Computed values

crystal, space group, theory, result
C8H16N2O8S2, P-1, hybrid DFT (HSE06), computed direct gap E_g^dir 4.74 eV; computed band gap with SOC 4.72 eV
monoclinic Ca2CuP2O8, C2/m, hybrid DFT (HSE06), computed direct gap E_g^dir 4.28 eV